compound & symmetry & system & method & result & expt. \\
\hline
tetragonal La2Ti3O9 & I4mm & - & r²SCAN+U & calculated VBM–CBM gap 2.41 eV & - \\
monoclinic CdFeF6 & C2 & transition: Curie & r²SCAN+U fit to orders, Monte Carlo & Curie temperature TC by total-energy mapping 30 K & - \\
full-Heusler Ru2NbGa & - & - & PBEsol & calculated VBM–CBM gap 0.00 eV & - \\
monoclinic CuHgO2 & P21/c & - & r²SCAN+rVV10 & theoretical density 9.67 g/cm³; decomposition energy (negative if stable) 33 meV/atom; E_coh 3.23 eV per atom & - \\
rhombohedral NaLuO2 & R3m & - & HSE06 & calculated smallest valence-to-conduction band separation at the same k-point 5.13 eV; theoretical density 7.15 g/cm³; decomposition energy (negative if stable) 25 meV/atom & - \\
tetragonal magnesium nitride chloride & P4/nmm & - & r²SCAN & theoretical density 2.49 g/cm³; decomposition energy (negative if stable) 154 meV/atom; E_coh 3.61 eV per atom & - \\
orthorhombic Ti2FeCo6Ge3 & Immm & - & r²SCAN & theoretical density 8.33 g/cm³; decomposition energy (negative if stable) 12 meV/atom; E_coh 4.89 eV per atom; N(EF) 0.21 per eV per atom & - \\
orthorhombic iron monosilicide & Pnma & - & r²SCAN & magnetic moment per atom 0.00 μB per atom & FeSi (phase not stated): saturation moment per atom 0.1 μB (5 K, disordered alloy, per Fe atom, magnetisation measurements) \\
AlP & P42/mnm & - & HSE06 & atomic volume 21.5 Å^3/atom & - \\
triclinic PdAuF5 & P-1 & - & r²SCAN & calculated smallest valence-to-conduction band separation at the same k-point 0.65 eV & - \\
SrLa2O4 & Cmc21 & - & the learned potential PET-MAD, at its own relaxed structure and not DFT's & volume V after geometry optimisation with a machine-learned force field 17.01 Å^3/atom; MLFF-predicted E_form after MLFF relaxation -3.439 eV per atom; energy relative to competing phases from a machine-learning potential at its own optimized geometries 52 meV/atom & - \\
Y2Pt2BiSb & P-4m2 & - & PBE & atomic volume 24.9 Å^3/atom & - \\